Calculated properties

CdAlSbSe (space group R3m), (11-20) surface / r2SCAN+rVV10 / surface energy: 0.6 J/m2
BaIn₂Se₄ (space group P4/nbm, no. 125) / r2SCAN+rVV10 / volume: 31 Å³/atom
Cd₄ZnS₅ (space group R3m, no. 160), substitutional phosphorus impurity at the sulfur site (P_S) / the study of a defect (r2SCAN, along one configuration coordinate) / defect's Huang-Rhys factor: 14.0 / room-temperature width of the acceptor's emission band: 0.35 eV
Zr3Zn2O (space group P4132), interstitial Cu / r2SCAN / binding energy of one added Cu atom: -1.89 eV / volume that one added Cu atom takes up: 15.6 Å³ / change of the cell's net moment with one Cu atom added: -1.6 μB
InSbSe (space group Pbam, no. 55) / an optimally tuned hybrid (PBE-based) / tuned share of exact exchange at short range: 26.1 % / spread of the Wannier function that it's tuned on: 8.52 Å²
CoTh2N3 (space group Immm) / r2SCAN / net moment: 0.0 μB/atom
Pd4GeSb (space group Pnma) / r2SCAN / density: 10.51 g/cm³ / energy above competing phases: 13 meV/atom / cohesive energy: 4.28 eV/atom / states at Fermi level: 0.31 per eV per atom
Ba3Al2Si2 (space group Immm) / r2SCAN / density: 3.92 g/cm³ / energy above competing phases: -20 meV/atom / cohesive energy: 3.69 eV/atom / states at Fermi level: 0.40 per eV per atom
Ag2In2Se3S (space group C2) / an optimally tuned hybrid (PBE-based, with a spin-orbit correction) / computed excess of the least direct gap over the band gap, by the optimally tuned hybrid: 0.00 eV
Lu₁₇Al₆VO₃₆ (space group P1, no. 1), (001) slab / r2SCAN / surface energy: 1.5 J/m2
orthorhombic CaVO₃, (021) slab / r2SCAN (remark: perhaps lowered by a distortion) / surface energy: 1.1 J/m2
Ca₇BiSi₈Te₈O₄₈ (space group P312, no. 149) / r2SCANh / volume: 12 Å³/atom
Li₂W₂O₇ (space group P-1, no. 2), (001) slab / r2SCAN / surface energy: 0.4 J/m2
Hf₃TaFe₈ (space group P3m1, no. 156) / r2SCAN / density: 11.27 g/cm³ / energy above competing phases: 16 meV/atom / cohesive energy: 5.56 eV/atom / states at Fermi level: 0.57 per eV per atom
Y₂SbSe (space group Pmmn, no. 59) / r2SCAN / elongation of the equilibrium shape: 1 / flatness of the equilibrium shape: 1.03 / mean surface energy of the equilibrium shape: 0.533 J/m² / formation energy of a 5 nm particle: -1.575 eV per atom / sphericity of the equilibrium shape: 0.81
Pd₅Si (space group C2/m, no. 12) / r2SCAN / adsorption energy of H by r2SCAN: -0.57 eV